Computed values

According to ωB97M-V/SMD//B3LYP-D4, the 2nd intermediate of Zr-O scission in ZrO$_2$ wet etching (etchant H$_3$PO$_4$, water solvent, cluster model Zr(OH)$_3$-OZr(OH)$_3$) (no further explicit waters, etchant at 1 mol/L, a path on which the metal first binds the new group; at this point: with the bond whole and a new group other than water on the metal) has a Zr-O Wiberg bond order (bond to the leaving group) of 0.85, an intrinsic atomic orbital charge on the central Zr of 1.79 e and an intrinsic atomic orbital charge on the leaving O of -0.82 e. At the ωB97M-V/SMD//B3LYP-D4 level, the second transition state in the aqueous cleavage of the Zr-O bond of ZrF3-OZr(OH)3 (a cluster model of ZrO2) by HF2⁻ (3 further explicit waters, etchant at 1 mol/L, a path on which the metal first binds the new group; at this point: Zr-F forms and Zr-O breaks) shows a Zr-O Wiberg bond order (bond to the leaving group) of 0.78, an intrinsic atomic orbital charge on the central Zr of 1.82 e, an intrinsic atomic orbital charge on the leaving O of -0.84 e and a Zr-F Wiberg bond order (forming bond) of 0.10. According to ωB97M-V/SMD//B3LYP-D4, the first-formed intermediate in the aqueous reaction of H$_2$SO$_4$ with the ZrO$_2$ model cluster Zr(OH)$_3$-OZr(OH)$_3$ that cleaves the zirconium–oxygen bond (3 further explicit waters, etchant at 1 mol/L, its parts already together, a path on which the metal first binds the new group; at this point: with the bond whole and a new group other than water on the metal) has a Zr-O Wiberg bond order (bond to the leaving group) of 0.94.